[DFT-PBEsol] orthorhombic SrZnO2(010) surface in Pnma, #62, 6.6 Å film: valence band maximum below the vacuum level = 5.03 eV
[r²SCAN+D3(BJ)] WMoSSe3 in Pmc21, sheet, 3 layers (remark: doubtful): valence band maximum below the vacuum level = 5.56 eV
[DFT (r2SCAN)] Ba2AuSb, slab model of the (110) surface, about 12 Å thick (on the ordered crystal's own axes), with As for the outermost Sb: valence band maximum below the vacuum level = 2.95 eV
[WC] monoclinic MgCdZn4O6(100) surface in C2/m, #12, 13.0 Å film: valence band maximum below the vacuum level = 5.45 eV
[hybrid DFT (HSE06)] alpha-LiMgN(110) surface in F-43m, #216, 8.8 Å film: valence band maximum below the vacuum level = 4.61 eV
[HISS] FePSe in P21/c, (001) surface, 10.6 Å film: valence band maximum below the vacuum level = 5.88 eV
[EV93] monoclinic Sr4O3F2(110) surface in C2/m, #12, 10.2 Å film: valence band maximum below the vacuum level = 3.24 eV
[DFT (r2SCAN)] monoclinic Sc2Te3(010) surface in P21/m, #11, 4.1 Å film: valence band maximum below the vacuum level = 5.89 eV